Computed values

DFT-r2SCAN run on β-Ga2O3 [C2/m], Zr on Ga's site, octahedral Ga site, charge +1 finished: distance from Zr to O (the 2 nearest O) = 2.02 Å, stretching force constant between Zr and O (the 2 nearest O) = 11.5 eV/Å², distance from Zr to O (the 3rd nearest O) = 2.04 Å, stretching force constant between Zr and O (the 3rd nearest O) = 9.9 eV/Å², distance from Zr to O (the 4th nearest O) = 2.13 Å, stretching force constant between Zr and O (the 4th nearest O) = 5.7 eV/Å²
DFT-r2SCAN run on wurtzite ZnO [P63mc], Zr on Zn's site, charge +2 finished: distance from Zr to O (the 3 nearest O) = 1.98 Å, stretching force constant between Zr and O (the 3 nearest O) = 15.7 eV/Å², distance from Zr to O (the 4th nearest O) = 2.00 Å, stretching force constant between Zr and O (the 4th nearest O) = 14.4 eV/Å²